First-principles data

monoclinic W3Al2GeSi3 in C2 / r2SCAN / density 9.93 g/cm³ / energy above competing phases 34 meV/atom / cohesive energy 5.63 eV/atom / states at Fermi level 0.40 per eV per atom
trigonal Ti24Al8C16O in P3m1, no spin / r2SCAN / density 4.24 g/cm³ / cohesive energy 6.37 eV/atom / states at Fermi level 0.284 per eV per atom
orthorhombic LaIn5 in Immm / r2SCAN+rVV10 / density 7.53 g/cm³ / energy above competing phases 13 meV/atom / cohesive energy 3.31 eV/atom / states at Fermi level 0.45 per eV per atom
Hf5Ge2Si2 in Cmce / r2SCAN / density 10.91 g/cm³ / energy above competing phases 19 meV/atom / cohesive energy 6.22 eV/atom / states at Fermi level 0.58 per eV per atom
TiV3C2 in Cm, no spin / r2SCAN / density 5.52 g/cm³ / cohesive energy 6.23 eV/atom / states at Fermi level 0.688 per eV per atom
cubic Y8Pd7AgBi8 in F-43m / r2SCAN / density 8.89 g/cm³ / energy above competing phases 42 meV/atom / cohesive energy 4.42 eV/atom / states at Fermi level 0.22 per eV per atom
TiWB in C2/m / r2SCAN / density 10.99 g/cm³ / energy above competing phases 69 meV/atom / cohesive energy 6.83 eV/atom / states at Fermi level 0.55 per eV per atom
monoclinic Li4Mn3Cl10 in C2/m / r2SCAN+U+rVV10 / density 2.67 g/cm³ / energy above competing phases 6 meV/atom
hexagonal LaMgGa in P-62m / r2SCAN / density 5.04 g/cm³ / energy above competing phases -45 meV/atom / cohesive energy 3.38 eV/atom / states at Fermi level 0.15 per eV per atom
orthorhombic CaMgAg in Pnma / r2SCAN+rVV10 / density 3.89 g/cm³ / energy above competing phases -18 meV/atom / cohesive energy 2.65 eV/atom / states at Fermi level 0.49 per eV per atom
monoclinic Sn5Se7 in P2_1/m / r2SCAN / density 4.86 g/cm³ / energy above competing phases 25 meV/atom / cohesive energy 3.25 eV/atom
rhombohedral Sb2Se3 / r2SCAN+rVV10 / density 5.87 g/cm³ / energy above competing phases 17 meV/atom / cohesive energy 3.01 eV/atom [experimental value: Sb2Se3 (Pnma): cohesive energy = 2.82 eV per atom (heats of formation); Sb2Se3 (orthorhombic, Pnma): density = 5.81 g/cm³ (298 K)]